Formula, Symmetry, Method, Result
BaMgGa₂Si, "Imm2, orthorhombic", r2SCAN, shortest Ga–Si distance 2.51 Å; nearest-neighbour Ga–Ga distance 2.71 Å; shortest Mg–Si distance 2.72 Å; shortest Ba–Si distance 3.47 Å
CaHfTiPt₂, "I4̄m2, tetragonal", r2SCAN, Hf 5d orbital occupancy per atom 3.2; normalized first moment of the occupied Hf 5d projected density of states about EF -2.82 eV; Ti 3d orbital occupancy per atom 2.9; normalized first moment of the occupied Ti 3d projected density of states about EF -2.14 eV; Pt 5d orbital occupancy per atom 8.9; normalized first moment of the occupied Pt 5d projected density of states about EF -4.40 eV
CoRhIr₂, "Cm, monoclinic", r2SCAN, Co 3d orbital occupancy per atom 7.6; normalized first moment of the occupied Co 3d projected density of states about EF -2.63 eV; Rh 4d orbital occupancy per atom 8.2; normalized first moment of the occupied Rh 4d projected density of states about EF -3.31 eV; Ir 5d orbital occupancy per atom 7.9; normalized first moment of the occupied Ir 5d projected density of states about EF -3.77 eV
La2IrZnIn, P21/m, r2SCAN, cell volume per atom 25.8 Å^3/atom